Simulation summary

gaseous SbH2(NCO), name: dihydrido(isocyanato)antimony
functional: binary-encounter-Bethe (BEB) theory on G0W0 levels//ωB97X-D3(BJ)
remark: not checked against measurements
electron energy E$_{max}$ at peak ionization cross section: 74 eV

gaseous PH2(NH2), name: aminophosphine
functional: binary-encounter-Bethe (BEB) theory on G0W0 levels//ωB97X-D3(BJ)
remark: not checked against measurements
electron energy E$_{max}$ at peak ionization cross section: 66 eV

gaseous In(MeCp), name: (methylcyclopentadienyl)indium
functional: binary-encounter-Bethe (BEB) theory on G0W0 levels//ωB97X-D3(BJ)
remark: not checked against measurements
electron energy E$_{max}$ at peak ionization cross section: 70 eV

gaseous GeH3Br, name: bromogermane
functional: binary-encounter-Bethe (BEB) theory on G0W0 levels//ωB97X-D3(BJ)
remark: not checked against measurements
electron energy E$_{max}$ at peak ionization cross section: 59 eV

gaseous SeF, name: selenium monofluoride
functional: binary-encounter-Bethe (BEB) theory on G0W0 levels//ωB97X-D3(BJ)
remark: not checked against measurements
electron energy E$_{max}$ at peak ionization cross section: 76 eV

gaseous [LiF]2, name: lithium fluoride dimer
functional: binary-encounter-Bethe (BEB) theory on G0W0 levels//ωB97X-D3(BJ)
remark: not checked against measurements
electron energy E$_{max}$ at peak ionization cross section: 100 eV

gaseous n-C4F9, name: nonafluorobutyl radical
functional: binary-encounter-Bethe (BEB) theory on G0W0 levels//ωB97X-D3(BJ)
remark: not checked against measurements
electron energy E$_{max}$ at peak ionization cross section: 118 eV

gaseous SeH(NHtBu), name: (tert-butylamido)hydridoselenium
functional: binary-encounter-Bethe (BEB) theory on G0W0 levels//ωB97X-D3(BJ)
remark: not checked against measurements
electron energy E$_{max}$ at peak ionization cross section: 70 eV